When an In atom (bonded to 5 O; 3.38 Å from the defect) at interstitial H (charge +1; as a hydroxyl; nearest metals In at 2.6 Å, Ga at 2.7 Å, In at 2.7 Å, In at 3.3 Å and In at 3.4 Å) in amorphous In-Ga-Zn-O (In:Ga:Zn = 10:1:1) is calculated with HSE06 on r2SCAN geometries (remark: such values missed their lab check, which had only other elements; a learned potential made the glass; includes a lasting rearrangement of the glass), the ¹¹⁵In quadrupolar coupling constant C_Q is 201 MHz.
We ran r2SCAN meta-GGA on an In atom (bonded to 4 O; 2.97 Å from the defect) at an O vacancy (charge +2; the missing O was bonded to 4 In; nearest metals In at 2.3 Å, In at 2.4 Å, In at 2.5 Å, In at 2.8 Å and In at 3.0 Å) in amorphous ternary oxide containing indium and gallium in a mole ratio of 2 to 1 (remark: such values missed their lab check, which had only other elements; a learned potential made the glass) and found that its ¹¹⁵In quadrupolar coupling constant C_Q is 246 MHz and its EFG asymmetry parameter η is 0.57.
When an In atom (bonded to 5 O and 1 H; to 6 O without the defect; 2.08 Å from the defect) at interstitial H (charge -1; as H on metal; nearest metals Ga at 1.6 Å, In at 2.1 Å, Ga at 3.0 Å, Ga at 3.0 Å and Ga at 3.3 Å) in amorphous ternary oxide containing indium and gallium in a mole ratio of 1 to 5 is calculated with r2SCAN meta-GGA (remark: such values missed their lab check, which had only other elements; a learned potential made the glass; usually not the lowest form at this charge), the ¹¹⁵In quadrupolar coupling constant C_Q is -207 MHz and the EFG asymmetry parameter η is 0.63.
We ran r2SCAN meta-GGA on an In atom (bonded to 4 O; 2.73 Å from the defect) at interstitial H (charge +1; as a hydroxyl; nearest metals Ga at 2.4 Å, In at 2.6 Å, In at 2.7 Å, In at 2.9 Å and In at 3.1 Å) in amorphous ternary oxide containing indium and gallium in a mole ratio of 3 to 1 (remark: such values missed their lab check, which had only other elements; a learned potential made the glass) and found that its ¹¹⁵In quadrupolar coupling constant C_Q is 221 MHz and its EFG asymmetry parameter η is 0.67.
When an In atom (bonded to 6 O; to 5 O without the defect; 2.99 Å from the defect) at interstitial H (charge +1; as a hydroxyl; nearest metals Zn at 2.3 Å, Zn at 2.4 Å, Ga at 2.4 Å, Ga at 2.5 Å and In at 3.0 Å) in amorphous In-Ga-Zn oxide (In:Ga:Zn = 2:3:1) is calculated with r2SCAN meta-GGA (remark: such values missed their lab check, which had only other elements; a learned potential made the glass; the sign means little, as η is near 1), the ¹¹⁵In quadrupolar coupling constant C_Q is 131 MHz and the EFG asymmetry parameter η is 0.91.
We ran r2SCAN meta-GGA on an In atom (bonded to 5 O and 1 H; to 6 O without the defect; 2.04 Å from the defect) at an O vacancy holding two H (charge 0; as two H on metals; the missing O was bonded to 4 In; nearest metals In at 2.1 Å, In at 2.2 Å, In at 2.4 Å, In at 2.9 Å and In at 3.9 Å) in a-In2O3 (remark: such values missed their lab check, which had only other elements; a learned potential made the glass) and found that its ¹¹⁵In quadrupolar coupling constant C_Q is -214 MHz and its EFG asymmetry parameter η is 0.55.
We ran HSE06 on r2SCAN geometries on an In atom (bonded to 6 O at 2.12 to 2.30 Å) in amorphous In-Ga-Zn-O (In:Ga:Zn = 3:1:1) (defect-free, quenched sample 7) (remark: such values missed their lab check, which had only other elements; a learned potential made the glass) and found that its ¹¹⁵In quadrupolar coupling constant C_Q is 235 MHz.
When an In atom (bonded to 5 O; 2.87 Å from the defect) at an O vacancy holding two H (charge 0; as two H on metals; the missing O was bonded to 3 In; nearest metals In at 2.0 Å, In at 2.3 Å, In at 2.5 Å, Zn at 2.9 Å and In at 3.4 Å) in amorphous ternary oxide containing indium and zinc in a mole ratio of 5 to 1 is calculated with HSE06 on r2SCAN geometries (remark: such values missed their lab check, which had only other elements; a learned potential made the glass), the ¹¹⁵In quadrupolar coupling constant C_Q is 157 MHz.